Computed values

[r2SCAN+rVV10] orthorhombic Ba₄PAt₃ in Cmmm: width of the energy range where the principal components of Re ε differ in sign = 0.00 eV, average imaginary part of the interband relative permittivity (800–2500 nm) = 6.9
[DFT-r2SCAN] Pd9Sn2Te in P4/mmm: width of the energy range where the principal components of Re ε differ in sign = 0.00 eV, average imaginary part of the interband relative permittivity (800–2500 nm) = 40
[DFT-r2SCAN] tetragonal Cu₄Ti₂Sc in I4/mmm: width of the energy range where the principal components of Re ε differ in sign = 0.00 eV, average imaginary part of the interband relative permittivity (800–2500 nm) = 27
[r2SCAN+rVV10] orthorhombic BiSn₂In in Pmmn: width of the energy range where the principal components of Re ε differ in sign = 0.00 eV, average imaginary part of the interband relative permittivity (800–2500 nm) = 67